Computed values

* amorphous SiO$_2$ surface with an OH density of 4.1 nm⁻², MoO2Cl2 adsorbed on a full inhibitor layer of HCOOH (bound by HCOOH + OH* → CHO2* + H2O; 4.1 per nm²), less one molecule per cell,, 1.45 nm² supercell: transition-state theory on HSE06-D3(BJ)//r2SCAN+rVV10 (remark: not checked against measurements; one patch of a glass that a learned potential made; the slab has a lower form; with estimated vibrations) Arrhenius parameter E$_a$ of molecular desorption at 400 °C 1.11 eV, log10 k$_{des}$ (k$_{des}$ in s⁻¹) for desorption of the intact molecule at 250 °C 7.2, log10 k$_{des}$ (k$_{des}$ in s⁻¹) for desorption of the intact molecule at 400 °C 9.7, log10 k$_{des}$ (k$_{des}$ in s⁻¹) for desorption of the intact molecule at 550 °C 11.2